rev-vdW-DF2 run on SiH3Cl on Mo3Si(110) with Si termination and an I precoverage of 5.9 per nm², periodic surface cell of 1.35 square nanometres finished: net QTAIM charge on the adsorbate = -0.02 e, adsorption-induced work function shift Δφ = -0.04 eV, highest adsorbate normal-mode frequency (harmonic approximation) = 2193 cm-1